DFT results

Within r2SCAN+rVV10, the etch step (*N)2SiF2 + HCl(g) → (*N)SiClF2 + *NH (HCl breaking the Si-N back bond; once the site has reacted with 1 HF; the site also has a dative bond to *NH2) on β-Si3N4(0001) with 6.0 F and 6.0 NH per nm² (1.50 nm² cell) is found to have a Si-Cl distance at the transition state (a bond that the reaction forms) of 2.55 Å, a N-H distance at the transition state (a bond that the reaction forms) of 1.56 Å, a scissile Cl–H bond length in the transition structure of 1.48 angstrom, a scissile Si–N bond length in the transition structure of 2.05 angstrom and a lower bound on the imaginary frequency of the transition state of 727 cm^-1.